Task: estimate the MS2 result for Al₄W₂Sc [I4/mmm].
Answer: near-Fermi-level density of states (DOS, window half-width ≈ 0.2 eV) 0.459 states/eV per atom

Q: What does HISS give for Ge₃Si₅C₈ [P3m1]?
A: The calculated bandgap is 2.79 eV.

Task: estimate the hybrid DFT (HSE06) result for SnGe [P3m1] (P = 4.5 GPa).
Answer: near-Fermi-level density of states (DOS, window half-width ≈ 0.2 eV) 0.068 states/eV per atom

Q: What does HSE06+D3 give for Ga2TeS [P-3m1]?
A: The calculated minimum direct band gap is 1.523 eV.